When a single O2 molecule in an interstitial position in amorphous 2:1 In-Ga oxide (at a site beside a void where it rests at charge 0 as a triplet O2 molecule, with O bonded to In at 2.40 Å, and O bonded to In at 2.63 Å, Fermi level at the conduction band minimum, against O2 gas) is calculated with DFT-HSE06 (remark: a learned potential made the glass; not checked against measurements, and a related check on crystals missed; without dispersion; one site in one model), the defect formation energy E^f[X^q] for q = 0 is 1.54 eV, the defect formation energy E^f[X^q] for q = -1 is 0.21 eV and the defect formation energy E^f[X^q] for q = -2 is -0.03 eV.
When the process TiS(g) + e⁻ → Ti⁺(g) + S(g) + 2e⁻ is calculated with ωB97M-V//ωB97X-D3(BJ) (remark: not checked against measurements; unsure, as CCSD(T) disagrees), the thermodynamic threshold energy at 0 K is 10.97 eV.
We ran LAK ΔSCF on r²SCAN geometries on an O atom (neighbours In at 2.06 Å (which has 6 O), In at 2.09 Å (5 O), In at 2.11 Å (6 O); 2.67 Å from the defect) at an O vacancy holding one H (charge -1; as H on metal; the missing O was bonded to 3 In; nearest metals In at 1.9 Å, In at 2.0 Å, In at 2.4 Å, In at 2.7 Å and Zn at 4.0 Å) in indium zinc oxide (amorphous, 5 In per 1 Zn) (remark: not checked against measurements; a learned potential made the glass; the structure isn't a minimum in HSE06; it may ionize in a larger cell; metals trap two of the electrons, and in HSE06 such forms are almost never as stable as charge +1; without the cell's charged background, about 0.2 eV higher per unit of positive charge) and found that its O 1s core-level binding energy shift relative to the O average in the defect-free film is -0.95 eV.
When the gas-phase abstraction Ru(PhEt)(chd) + CH3 → Ru(cyclo[CH2CHCHCHCHCH])(PhEt) + CH4 (PhEt: ethylbenzene, chd: 1,3-cyclohexadiene) is calculated with ωB97X-D3(BJ), the ΔS_rxn at 298 K and 1 bar is 3.6 J/(mol K) and the zero-point vibrational energy contribution to the heat of reaction is 2.9 kJ/mol.
We ran rev-vdW-DF2 on the dissociation of adsorbed NH3 into adsorbed NH2 and H on C6H6-precovered Mo(110) (1.7 C6H6 per nm²) (surface cell area 1.75 nm²) (remark: not checked against measurements) and found that its reaction energy with each species adsorbed separately is -1.02 eV.
We ran rev-vdW-DF2//r²SCAN+rVV10 on the etch step (*Si)3SiF + HCl(g) → (*Si)2SiClF + *SiH (HCl breaking the Si-Si back bond) on Si(111):F (1 F per top Si) (1.15 nm² surface cell) (remark: not checked against measurements) and found that its E_ads of the reactant (negative if bound) is -0.10 eV and its reaction energy ΔEr (product relative to isolated reactants) is -0.09 eV.
We ran DFT-HSE06 on Al on Zr's site next to C on O's site in HfZrO4 [Pc] (an ordered alloy, in its lowest form at each charge) (remark: the pair may not be bound; not checked against measurements) and found that its trace of the relaxation volume tensor for q = -3, EF at the VBM is 7.4 Å³, its Ω_rel for q = -3 with EF at the conduction-band minimum is 2.2 Å³, its strain derivative of the defect formation energy, dE_f/dε, for biaxial tension in the (001) plane, q = -3, EF at the VBM is -72 meV/% and its dE_f/dε (uniaxial stress ∥ [100], tensile ε > 0, q = -3, EF = E_VBM) is 43 meV/%.
We ran transition-state theory on optB88-vdW//r²SCAN+rVV10 on the reaction Mo(MeCp)(CO)2(NO) → O* + C8H7MoNO2* (Mo(MeCp)(CO)2(NO) = dicarbonyl(methylcyclopentadienyl)(nitrosyl)molybdenum) at a full inhibitor layer of (dimethylamino)trimethylsilane (bound by SiMe3(NMe2) → SiC5H14N* + ½ H2; 2.0 per nm²), less one molecule per cell, on clean W(110) (surface cell area 1.48 nm², p = 10 Pa) (remark: not checked against measurements; an upper limit; with estimated vibrations) and found that its common logarithm of the net per-site reaction rate in s⁻¹ at 150 °C, competition from other reactions ignored is 4.2, its common logarithm of the net per-site reaction rate in s⁻¹ at 250 °C, competition from other reactions ignored is 4.2 and its common logarithm of the net per-site reaction rate in s⁻¹ at 350 °C, competition from other reactions ignored is 4.1.